Calculations on F1 H2 Na3 [P3̄m1] with r²SCAN yield a mean electron mass of 0.53 electron masses.

With r²SCAN, we obtain for Al1 H5 Rb2 [P4/mmm] a mean electron mass of 0.53 electron masses.

Calculations on C₁₇H₁₇ClN₂O₂ [Pc] with r2SCAN+rVV10 yield a mean electron mass of 32.00 electron masses.

Calculations on Ba5 Ho8 O21 Zn4 [I4/m] with r²SCAN yield a mean electron mass of 2.20 electron masses.